First-principles data

Formula; Space group; System; Method; Remark; Result
cubic Pr₄PdHg; No. 216; -; r2SCAN+rVV10; -; "shear modulus 22 GPa; Young's modulus 57 GPa"
MgHgSe2; I-42d; -; an optimally tuned hybrid (PBE-based); -; "tuned share of exact exchange at short range 35.1 %; spread of the Wannier function that it's tuned on 2.51 Å²"
Ga8BiAs7; F-43m; (110) surface; the study of adsorption in HSE06+D4 (starting from r2SCAN's structures); on one of two sides that nearly tie; "adsorption energy of O by HSE06+D4 1.04 eV; adsorption energy of S by HSE06+D4 -0.22 eV; adsorption energy of O less that of S by HSE06+D4 1.267 eV"
triclinic Sn₈Ge₁₅RuO₄₈; No. 1; -; HSE06; -; calculated band gap 1.9 eV